Calculated properties

crystal; system; theory; remark; result
OH-terminated amorphous SiO2 (4.1 OH nm⁻²); "reaction O-H* + MoO2Br2 → O-MoO2Br* + HBr at a full inhibitor layer of acetic acid (bound by AcOH + OH* → C2H3O2* + H2O; 3.4 per nm²), 1.45 nm² cell"; rev-vdW-DF2//r2SCAN+rVV10; "not checked against measurements; one patch of a glass that a learned potential made; the slab has a lower form"; "transition-state energy (relative to the separated reactants) 0.83 eV; activation barrier (from the adsorbed state) 1.49 eV; shift of the transition-state energy by the inhibitor (inhibited less uninhibited surface, each at its best site) 0.68 eV; reaction energy (from the separated reactants to the adsorbed products) -0.14 eV; reaction energy (from the separated reactants to the separated products) 0.19 eV"
clean (110) surface of tungsten; "reaction Hf(OtBu)4 → C16H35HfO4* + H* (by C-H scission; Hf(OtBu)4 = tetrakis(tert-butoxo)hafnium) at a full inhibitor layer of 3-hexyne (bound by hexyne → C6H9* + ½ H2; 3.4 per nm²), 1.48 nm² cell"; optB88-vdW//r2SCAN+rVV10; not checked against measurements; "transition-state energy (relative to the separated reactants) 1.81 eV; activation barrier (from the adsorbed state) 2.94 eV; shift of the transition-state energy by the inhibitor (inhibited less uninhibited surface, each at its best site) 4.16 eV; reaction energy (from the separated reactants to the adsorbed products) 1.25 eV"
a-SiCN:H with 39 at.% H (modeled as Si36N22C28H54); reaction Si-H + NH3 → Si-NH2 + H2 of one molecule with one Si-H bond, at one 1.47 Å bond picked as typical, with the attacked Si bonded to 1 H and 3 N, and the leaving H to 1 Si; r2SCAN+rVV10; "barely checked against measurements; the glass is a bond-switching model; probably about 0.2 eV too low, to judge by coupled cluster on molecules"; "transition-state energy (relative to the free gas and the empty glass) 1.72 eV; activation barrier (from the molecule's lowest state beside the bond) 2.18 eV"
clean (111) surface of copper; "reaction [C5H4N]* + Hf(NMe2)4 → NMe2* + [C5H4N]Hf(NMe2)3* (Hf(NMe2)4 = tetrakis(dimethylamido)hafnium) at a full inhibitor layer of pyridine (bound by pyridine → C5H4N* + ½ H2; 4.7 per nm²), 1.48 nm² cell"; r2SCAN+rVV10; "not checked against measurements; a surface atom is drawn up, over an unknown barrier; from a constrained structure, not a true saddle"; "transition-state energy (relative to the separated reactants) 2.30 eV; activation barrier (from the adsorbed state) 2.95 eV"